| Formula | Theory | Remark | Result |
|---|---|---|---|
| step from cyclo[C(CHC)CH(O)CHCHCHCH]* and O* (initial state) to cyclo[C(CHC)CH(O)CCHCHCH]* and OH* (final state) on the Ru(10-15) facet | RPBE//rev-vdW-DF2 | - | energy barrier measured from the isolated adsorbed reactants 2.24 eV |
| single Cu adatom at a B-type step on Cu(111) with 50% In in the edge row, at every other site | transition-state theory on PBEsol with r2SCAN+rVV10's prefactor | the same calculation in r2SCAN+rVV10 missed its lab check on barriers; the adatom is metastable, as it's lower once it enters or rearranges the surface; the added element's arrangement is assumed; the prefactor is assumed, and may be tenfold off; only a scale, as the barrier is under 3 kT | interlayer mass-transport rate per path, exchange mechanism, downward, at 25 °C 1.6e+11 s⁻¹; interlayer mass-transport rate per path, exchange mechanism, downward, at 100 °C 2.7e+11 s⁻¹; interlayer mass-transport rate per path, exchange mechanism, downward, at 250 °C 4.7e+11 s⁻¹; interlayer mass-transport rate per path, exchange mechanism, downward, at 400 °C 6.5e+11 s⁻¹ |